BEEF-vdW run on Rh5Sn intermetallic [Cmmm, No. 65] finished: calculated E_g = 0.00 eV
HSEsol run on B19 TiAu [Pmma, No. 51] finished: calculated E_g = 0.00 eV
DFT-HSE06 run on D022 TiAl3 finished: calculated E_g = 0.00 eV; vs measured: TiAl3 (phase not stated): band gap = 0 eV (metallic, no gap)
HISS run on TaZn3 [P-6m2] finished: calculated E_g = 0.00 eV